{"compound": "FeCo10Ni", "space_group": "Pmm2", "system": "at 10 GPa", "method": "PET-OMat-S (machine-learned potential)", "volume [Å3/atom]": 9.8}
{"compound": "ScB4As5", "space_group": "I-4", "method": "GFN1-xTB (tight binding)", "volume [Å3/atom]": 13.5}